Simulation summary

r2SCAN run on Cu2GeO3 (Cc) finished: D_calc = 5.52 g/cm3, signed distance to the hull of all other phases (positive above) = 182 meV/atom, atomisation energy per atom = 4.35 eV per atom
HSE06 run on LiIn2PSe2 (I-4m2) finished: formation energy from the elements = -0.78 eV per atom